Simulation summary

- tetragonal Ga3CuP2Se2 (space group #115): r²SCAN (remark: signs depend on the cell's orientation) piezoelectric charge constant (d15) -1.2 pC/N, piezoelectric charge constant (d31) -0.6 pC/N
- InSbSe (space group Cm): r2SCAN+rVV10 and r2SCAN (remark: signs depend on the cell's orientation) piezoelectric charge constant (d11) -1.3 pC/N, piezoelectric charge constant (d12) 3.0 pC/N, piezoelectric charge constant (d13) -1.6 pC/N, piezoelectric charge constant (d15) -15.6 pC/N, piezoelectric charge constant (d24) -20.4 pC/N, piezoelectric charge constant (d26) 1.5 pC/N
- monoclinic ordered ZnGe0.5Si0.5N2 (space group #4): r²SCAN (remark: signs depend on the cell's orientation) piezoelectric charge constant (d34) -2.7 pC/N, piezoelectric charge constant (d36) 0.1 pC/N
- triclinic Ag2BaSiSeS3 (space group #1): r²SCAN (remark: signs depend on the cell's orientation) piezoelectric charge constant (d11) 3.3 pC/N, piezoelectric charge constant (d12) -2.8 pC/N, piezoelectric charge constant (d13) 1.8 pC/N, piezoelectric charge constant (d14) 2.8 pC/N, piezoelectric charge constant (d15) -1.1 pC/N, piezoelectric charge constant (d16) 0.2 pC/N
- monoclinic Ag2SiS3 (space group #9): r²SCAN (remark: signs depend on the cell's orientation) piezoelectric charge constant (d31) -9.7 pC/N, piezoelectric charge constant (d32) 2.6 pC/N, piezoelectric charge constant (d33) 5.8 pC/N, piezoelectric charge constant (d35) 7.6 pC/N
- KCoP3O9 (space group P-6c2): r2SCAN+U and HSE06 (remark: signs depend on the cell's orientation) piezoelectric charge constant (d22) -0.6 pC/N
- tetragonal MoSnCrO6 (space group #102): r2SCAN+U and HSE06 (remark: signs depend on the cell's orientation) piezoelectric charge constant (d15) 1.7 pC/N, piezoelectric charge constant (d31) 0.4 pC/N, piezoelectric charge constant (d33) -0.7 pC/N
- hexagonal CrBeDy3S7 (space group #173): r2SCAN and HSE06 (remark: signs depend on the cell's orientation) piezoelectric charge constant (d14) -1.0 pC/N, piezoelectric charge constant (d15) 5.9 pC/N, piezoelectric charge constant (d31) 1.7 pC/N, piezoelectric charge constant (d33) -6.7 pC/N
- monoclinic Fe6OF11 (space group #8): r2SCAN+U and HSE06 (remark: signs depend on the cell's orientation) piezoelectric charge constant (d11) -2.0 pC/N, piezoelectric charge constant (d12) 0.9 pC/N, piezoelectric charge constant (d13) 0.8 pC/N, piezoelectric charge constant (d15) -1.9 pC/N, piezoelectric charge constant (d24) -0.6 pC/N, piezoelectric charge constant (d26) -0.2 pC/N
- tetragonal BiCa2Ba2SbO (space group #107): r2SCAN+rVV10 and r2SCAN (remark: signs depend on the cell's orientation) piezoelectric charge constant (d15) 0.6 pC/N, piezoelectric charge constant (d31) -0.9 pC/N, piezoelectric charge constant (d33) 2.6 pC/N
- tetragonal AlInMgSe4 (space group #82): r2SCAN+rVV10 and r2SCAN (remark: signs depend on the cell's orientation) piezoelectric charge constant (d14) 7.8 pC/N, piezoelectric charge constant (d15) 0.4 pC/N, piezoelectric charge constant (d31) 0.6 pC/N, piezoelectric charge constant (d36) 10.6 pC/N
- trigonal RhPdSrO6 (space group #149): r2SCAN and HSE06 (remark: signs depend on the cell's orientation) piezoelectric charge constant (d14) -5.8 pC/N, piezoelectric charge constant (d22) -2.3 pC/N